HISS run on C_Si near the nitrided SiO2/4H-SiC(11-20) interface, 3.7 Å into the 4H-SiC from interface 1, at a site bonded to 4 C (remark: one site in one model; shallow levels aren't counted) finished: thermodynamically stable charge state with EF at the 4H-SiC valence band maximum = 1 e, defect charge state with the Fermi level at the conduction band edge of 4H-SiC = -1 e